Simulation summary

TiMo2 [P-3m1]; revTPSS; density 8.58 g/cm³; states at Fermi level 1.10 per eV per atom
GaAl6Sb7 [R3]; r²SCAN; magnetic moment 0.00 μB per atom
Mg2TiTaWN5 [P63mc]; r²SCAN; shear modulus 180 GPa; Young's modulus 438 GPa
ordered Sr0.5Ca0.5S [R-3m]; HSE06; volume 25.3 Å³ per atom
GaSi2AsTe6 [R3]; r2SCAN+rVV10; volume 29.2 Å³ per atom
Cs3Ag [P6_3/mcm], spin-orbit: if heavy; r2SCAN with the coupling to phonons; Sommerfeld coefficient γ in r2SCAN, with any correction for spin-orbit coupling 10.25 mJ/(mol K²)
ordered Hg0.4Zn0.6S [C2]; DD-RSH-CAM with spin-orbit coupling; computed excess of the least direct gap over the band gap by DD-RSH-CAM 0.00 eV
CdInAlTe4 [I-4]; PBEsol, with HSE06's band energies; acoustic phonons' share of the electrons' resistance, to the nearest 5% 5 %; momentum relaxation time of electrons 28 fs; electron mobility from full matrix elements, along the best axis 140 cm²/(V s); size of the Seebeck coefficient with 10¹⁸ electrons per cm³, by that model 390 μV/K; electrons' density-of-states mass on HSE06's bands 0.64 mₑ; electron mobility in the basal plane, where the crystal is tetragonal, trigonal or hexagonal 130 cm²/(V s)